Computed values

When substitutional vanadium on the nickel site in epsilon-FeSi-type nickel monosilicide (site fraction 1/16) is calculated with HSE, the density of electronic states g(E) within roughly 0.4 eV on either side of the Fermi level is 0.202 states/eV per atom.

When intermetallic Zr6PdSn2 (space group No. 157) is calculated with r²SCAN+SOC, the density of electronic states g(E) within roughly 0.4 eV on either side of the Fermi level is 0.892 states/eV per atom.